Task: estimate the r2SCAN result for a Ba-on-Hf substitution in monoclinic hafnium oxide in P21/c (net magnetization 1 μB (q = -1), 0 μB (q = -2)) (remark: one charge is never the lowest (negative U); such energies were too low in their lab check).
Answer: vertical optical emission energy, conduction band to defect, charge -1 before capture 2.27 eV and vertical electron photoionization energy of the defect in charge state -2 4.49 eV